We ran MACE-MPA-0 (machine-learned potential) on AuAg2S2 (I4/mmm) and found that its formation energy per atom is 0.0 eV per atom.
We ran r2SCAN+D3(BJ) on a 2D slab of VSn3SSe7 (Cm) (1L) (remark: doubtful: it includes the strain energy of another functional's geometry) and found that its formation energy per atom is -0.4 eV per atom.
When SrSnO3 (Cmcm) is calculated with SevenNet-l3i5 (machine-learned potential), the formation energy per atom is -2.2 eV per atom.
When YZnRhGe2 (I-4m2) is calculated with PBEsol, the formation energy per atom is -0.7 eV per atom.
We ran PBEsol on Au2Sn3 (R-3c) and found that its formation energy per atom is -0.1 eV per atom.
When Al5AsTeSe3 (Imm2) is calculated with r2SCAN-L, the formation energy per atom is -0.4 eV per atom.
We ran HSE06 on Ba6SbAsCl2Br4 (I4/mmm) and found that its formation energy per atom is -2.1 eV per atom.
When a 2D slab of SiTe (Cmc2_1) (1L) is calculated with r2SCAN+D3(BJ), the formation energy per atom is 0.1 eV per atom.
We ran r2SCAN+SOC on Ga3B2NP4 (R3m) (remark: doubtful: it includes the strain energy of another functional's geometry) and found that its formation energy per atom is -0.2 eV per atom.
We ran LDA on MgGeN2 (I-42d) and found that its formation energy per atom is -0.9 eV per atom.
When La6As2SbBi3 (C2/m) is calculated with MACE-MPA-0 (machine-learned potential), the formation energy per atom is -1.3 eV per atom.
When Cu2SiTe3 (Cc) is calculated with mBEEF (remark: doubtful: it includes the strain energy of another functional's geometry), the formation energy per atom is -0.1 eV per atom.
We ran r2SCAN+SOC on Au2Sn (I4/mmm) (remark: doubtful: it includes the strain energy of another functional's geometry) and found that its formation energy per atom is 0.0 eV per atom.
We ran HSE06 on Ti2MnTe6 (C2/m) (remark: doubtful: it includes the strain energy of another functional's geometry) and found that its formation energy per atom is -0.7 eV per atom.
We ran HSE06 on FrZnI3 (Cmc2_1) and found that its formation energy per atom is -1.2 eV per atom.
When K2S2O5 (P2_1/m) is calculated with vdW-DF2 (remark: doubtful: it includes the strain energy of another functional's geometry), the formation energy per atom is -1.7 eV per atom. As measured, it has a formation enthalpy of -370.2 kcal/mol.